Simulation summary

At the LDA on r2SCAN+rVV10 geometries level, a free-standing (110) film of 3 cation layers cut from tetragonal (P42/nmc) Hf0.5Zr0.5O2 (indexed on a 3.6 × 3.6 × 5.2 Å cell, Hf and Zr in alternate planes, bare) (remark: not checked against measurements) shows an energy of the crystal that it was cut from relative to the bulk monoclinic (P21/c) phase of 84.7 meV per cation.
According to r2SCAN+rVV10, a freestanding (111)-oriented cubic Fm-3m ZrO2 thin film with a thickness of 8 cation layers (bare, held to its symmetry) (remark: not checked against measurements) has an energy of the crystal that it was cut from relative to the bulk monoclinic (P21/c) phase of 138.1 meV per cation.
According to r2SCAN+rVV10, a freestanding (100)-oriented cubic Fm-3m HfO2 thin film with a thickness of 8 cation layers (bare, held to its symmetry) (remark: not checked against measurements) has an energy of the crystal that it was cut from relative to the bulk monoclinic (P21/c) phase of 203.1 meV per cation.